Calculated properties

Compound, System, Functional, Shortest B-Ag distance from the solute [angstrom], B solute charge from Bader analysis [e], Atomic volume of the B solute (Voronoi) [Å3]
B at the Σ11 (113)[1-10] symmetric tilt grain boundary in fcc Ag, "most stable site, one solute atom per 0.70 nm²", DFT (r2SCAN), 2.27, -0.13, 11.1